Simulation summary

LAK on r²SCAN geometries predicts that an O atom (bonded to 4 In; 3.38 Å from the defect) at interstitial H (charge -1; as a hydroxyl; nearest metals In at 2.6 Å, In at 2.7 Å, In at 2.7 Å, In at 2.8 Å and In at 2.9 Å) in In2O3 in the amorphous state (remark: such values missed their lab check; a learned potential made the glass; it may ionize in a larger cell; metals trap two of the electrons, and in HSE06 such forms are almost never as stable as charge +1) has a quadrupole coupling C_Q of ¹⁷O of -1.36 MHz.

DFT (r2SCAN) gives an O atom (bonded to 1 In and 2 Ga; 2.98 Å from the defect) at an O vacancy (charge +2; the missing O was bonded to 1 In and 2 Ga; nearest metals Ga at 2.0 Å, Ga at 2.1 Å, In at 2.2 Å, Ga at 3.2 Å and In at 3.2 Å) in amorphous In-Ga oxide (In:Ga = 3:1) (remark: such values missed their lab check; a learned potential made the glass; the sign means little, as η is near 1) a quadrupole coupling C_Q of ¹⁷O of 4.64 MHz and a field-gradient asymmetry η of 0.93.